When inverse perovskite lithium barium hydride is calculated with r2SCAN meta-GGA, the theoretical minimum direct band gap is 3.184 eV.
When ilmenite-type lithium metaarsenate (+1.6% (0001) biaxial strain) is calculated with HSE06@PBE, the theoretical minimum direct band gap is 5.186 eV.